DFT results

| formula | symmetry | case | method | thermopower S with 1e+18 carriers/cm³ at 300 K [μV/K] | thermopower S with 1e+19 carriers/cm³ at 300 K [μV/K] | thermopower S with 1e+20 carriers/cm³ at 300 K [μV/K] | thermopower S with 1e+21 carriers/cm³ at 300 K [μV/K] |
|---|---|---|---|---|---|---|---|
| AgGeBO4 | I-4, No. 82 | hole-type charge carriers | HSE06 with spin–orbit coupling | 760 | 562 | 365 | 180 |